First-principles data

DFT-PBEsol predicts that InAl3N3Sb (space group No. 6) has an E_form of -0.53 eV/atom.

DFT (LDA) predicts that Hf2CN4 (space group No. 164) has an E_form of -1.39 eV/atom.

DFT-PBEsol gives CaPbScIn (space group F-43m) an E_form of -0.40 eV/atom.

PET-OMat-S (machine-learned potential) predicts that Na3La2AcTe6 (space group No. 12) has an E_form of -1.41 eV/atom.